Calculated properties

| Formula | System | Theory | Remark | Isotropic ⁹¹Zr hyperfine coupling a [MHz] |
|---|---|---|---|---|
| monoclinic ZrO₂ | platinum-on-zirconium substitution, charge -3, spin 1/2, about C1 symmetry, nucleus: Zr with 7 O at 2.08 to 2.31 Å and 1 Pt at 2.79 Å, 2.79 Å from the atom with the most spin | PBEsol on HSE06 geometries | hardly checked against measurements for such a metal; this charge is never the stable one; the isotropic part is numerically unsure by about 3 MHz; the isotropic part lacks core polarization | 1.11 |